Q: What does HSE06 give for P on the S site (site 2 of 2) in Li2In2SeS3 in C2, No. 5 (16.7% P) (remark: doubtful)?
A: The theoretical largest energy gap near the Fermi level is 1.145 eV.

Q: What does PBE give for Sn substituting for Ge in GeSi3 in P-3m1 (1 in 8)?
A: The theoretical largest energy gap near the Fermi level is 0.287 eV and the theoretical electronic gap between occupied and empty levels is 0.287 eV.

Experimentally, undoped TiO2 (anatase, I41/amd) has a band gap of 3.2 eV (bulk value).
Task: estimate the PBEsol result for N substituting for O (2-fold site) in TiO2 in Pnma (6.25% N).
Answer: theoretical largest energy gap near the Fermi level 1.346 eV and theoretical electronic gap between occupied and empty levels 0.433 eV

Q: What does HSE06@PBE give for a free-standing 2D crystal of BiSbSe2Te?
A: The theoretical largest energy gap near the Fermi level is 1.352 eV and the theoretical electronic gap between occupied and empty levels is 1.352 eV.